With r2SCAN meta-GGA, we obtain for RaBaCu$_{4}$As$_{4}$ (P4/nmm) a mass density of 7.13 g cm⁻³, an E$_{compound}$ − E$_{competing}$ phases of 4 meV atom⁻¹, a crystal binding energy relative to isolated atoms of 3.64 eV atom⁻¹ and an electronic density of states at the Fermi level N(E$_{F}$) of 0.50 per eV per atom.